rutile (titanium dioxide) by DFT (PBEsol) (remark: doubtful) -> electron band mass 0.84 m_e [observed: TiO2 (anatase, I41/amd): electron mass 1 m_e (single crystal)]
Li2TaNbO6 in P4/m by DFT-LDA -> electron band mass 0.44 m_e